triclinic BiTe2Cl4 (P-1, #2) was studied in M06-HF, where its calculated band gap equals 5.60 eV. Within PET-OMat-S (machine-learned potential), monoclinic Hg2MgZn7Se2Te8 (Cm, #8) is found to have a bulk modulus of 40 GPa. Within r2SCAN, monoclinic Sn2SeSO10 (C2, #5) is found to have a shear modulus (Hill average) of 30.23 GPa, a Young's modulus (Hill average) of 78.17 GPa, an energy of mixing from SnSO5 and SnSeO5 in the C2/c structure of 5.650 meV/atom, a Poisson's ratio (Hill average) of 0.293, a longitudinal speed of sound in a polycrystal of 4.858 km/s and a transverse speed of sound in a polycrystal of 2.628 km/s. Within optB86b-vdW, a neutral Y vacancy (next to 2 C and 1 N) in Y8C3N (R-3m) (24-atom cell, from the pure elements) (remark: doubtful: it includes the strain energy of another functional's geometry) is found to have a formation energy of 3.41 eV. Within vdW-DF3-opt2, a Mg substitutional on Ga (site 1 of 4) in monoclinic Ga4N2PAs (Pm, #6) (1-in-16 replacement) is found to have a density of states within about 0.4 eV of the Fermi level of 0.131 states/eV per atom. The (110) surface of Y4RuPt3 (P4/mmm) (4.8 Å film) was studied in PBEsol, where its density of states within about 0.2 eV of the Fermi level equals 0.761 states/eV per atom. Within PBEsol+SOC, FeIr3Rh12 (P4/mmm) is found to have a density of states within about 0.4 eV of the Fermi level of 1.248 states/eV per atom, a largest spin moment on one atom of 2.903 μB and a largest orbital moment on one atom, in size of 0.046 μB. Within HSE06, CaTiF6 (C2/m) is found to have a calculated smallest direct gap of 7.134 eV.